Simulation summary

Y6Zn3AlGa2 (Immm), +2.4% uniaxial strain along [001]
functional: DFT-r2SCAN
longest distance from Zn to its first shell of neighbours: 3.677 Å
mean transverse strain: -0.489 %

ordered GaSe0.5S0.5 (No. 31)
functional: DFT-PBEsol
theoretical smallest direct gap: 1.857 eV

In4Ga3P3As4 (R3m), -1.5% uniaxial strain along [0001]
functional: DFT-PBEsol
energy relative to the unstrained cell: 1.944 meV/atom
uniaxial stress, positive in tension: -1.675 GPa

ZnCo4 (No. 87)
functional: PET-OMat-S (machine-learned potential)
lowest optical phonon at the zone centre (negative if imaginary): 166.8 cm⁻¹

ZnAu2Pd (No. 119)
functional: MACE-MPA-0 (machine-learned potential)
elastic constant C44: 38.35 GPa
Poisson's ratio (Hill average): 0.437

Zr2TaRu6Al3 (Cmmm)
functional: DFT-r2SCAN
density: 9.648 g/cm³
mean distance to the nearest neighbour: 2.657 Å
lattice constant a: 4.433 Å
lattice constant b: 13.29 Å
lattice constant c: 6.138 Å
mean distance from the Al site to its first shell of neighbours: 2.808 Å

CuAgF6 (No. 149), [11-20], [1-100] shear strain component = +2.4%
functional: DFT-PBEsol
net magnetic moment: 0.00 μB/atom

SnGaTlHgBr4 (No. 8)
functional: DFT-HSE06
theoretical band gap: 2.26 eV

SrCuBiTe3 (P21/m), on the lattice of BaCuBiTe3
functional: SCAN0
theoretical band gap: 1.92 eV

Zn3Ca2SrBa6 (No. 35), (001) in-plane biaxial strain of -1.5%
functional: DFT-HSE06
volume: 45.0 Å³/atom

MnCs2I5Br (No. 107)
functional: DFT (LDA)
remark: doubtful: it includes the strain energy of another functional's geometry
formation energy: -1.21 eV/atom

In2ScNaCl6 (No. 146)
functional: r2SCAN+SOC
volume: 27.4 Å³/atom

Cu4Si (No. 87), +2.25% [001] uniaxial strain, lateral dimensions fixed
functional: DFT-PBEsol
lowest optical phonon at the zone centre (negative if imaginary): 126.8 cm⁻¹

ordered Si2.5GeSn0.5C (No. 160)
functional: DFT-HSE06
theoretical band gap: 0.00 eV

NiBaSi2 (No. 160)
functional: SevenNet-0 (machine-learned potential)
remark: without LO-TO splitting
highest zone-center phonon frequency: 298 cm-1

Ba2SbCl (No. 166)
functional: PET-OMAD-S (machine-learned potential)
shear modulus (Hill average): 12.86 GPa
Young's modulus (Hill average): 32.50 GPa
elastic constant C11: 46.40 GPa
elastic constant C12: 21.52 GPa
elastic constant C13: 14.96 GPa
elastic constant C33: 24.74 GPa

ScRbGeCl6 (No. 149), (10-10) in-plane biaxial strain of -0.75%
functional: DFT-PBEsol
volume: 30.5 Å³/atom

IrAuS2 (No. 166)
functional: DFT-r2SCAN
hole mass (harmonic mean over directions): 0.597 m_e

InSr2Si (No. 38)
functional: DFT (LDA)
density of states within about 0.2 eV of the Fermi level: 0.384 states/eV per atom
mean Fermi velocity: 3.416 10⁵ m/s

Ru2Mo3Cr (No. 166), biaxially strained by +2.4% in the (11-20) plane, cell otherwise fixed
functional: MACE-MPA-0 (machine-learned potential)
energy relative to the unstrained cell: 25.53 meV/atom
mean in-plane stress, positive in tension: 10.62 GPa

Ga2AlBN4 (P-42m)
functional: SOGGA
hole mass (harmonic mean over directions): 0.615 m_e
shear modulus (Hill average): 139.4 GPa
Young's modulus (Hill average): 347.7 GPa
elastic constant C11: 358.4 GPa
elastic constant C12: 164.3 GPa

SnSi2CGe2 (P3m1)
functional: DFT-r2SCAN
theoretical band gap: 0.00 eV

HgTl2SiSe4 (No. 121), at 1 GPa
functional: MACE-MPA-0 (machine-learned potential)
volume: 28.2 Å³/atom

Al5PtCu4 (No. 123), constrained to the Ir4PtAl5 lattice
functional: DFT (LDA)
theoretical band gap: 0.00 eV